Calculated properties

[revPBE] CuPt-ordered In0.5Al0.5P, Hg substituting for In (Hg_In), 1 out of 7: calculated widest gap near the Fermi level = 1.287 eV, calculated gap between filled and empty levels = 0.000 eV; vs measured: In0.5Al0.5P (alloy, F-43m): smallest direct gap = 2.61 eV (film, 6e+17 carriers per cm³, p-type cladding layer in laser structure, photoreflectance)
[DFT (LDA)] InGaSb2 (R3m), Pb substituting for Ga (site 1 of 2), 12.5% Pb: density of states within about 0.4 eV of the Fermi level = 0.107 states/eV per atom